r2SCAN, against HSE06's band edges predicts that a Zr dopant on a Bi site in trigonal Bi2Mg4O9 (bismuth magnesium oxide) in P-3c1, No. 165 has a donor energy level below the bottom of the conduction band of 1.78 eV, an acceptor CTL w.r.t. VBM of 1.11 eV and an energy separation between the deepest defect level and the nearest band edge of 1.11 eV. hybrid DFT (HSE06) predicts that monoclinic TbSnO3Cl in C2/m, No. 12 (remark: 4f levels left out) has a calculated direct gap Eg^dir of 4.97 eV and a calculated electronic band gap Eg with SOC included of 4.92 eV. r2SCAN+D4 gives orthorhombic Y3AlC3 (yttrium aluminum carbide) in Pmma, No. 51 a magnetic moment per atom of 0.00 μ_B/atom. DFT (r2SCAN) predicts that tetragonal NaAlTe2 (sodium aluminum telluride) in I4/mcm, No. 140 has a heat of formation of -0.82 eV atom⁻¹.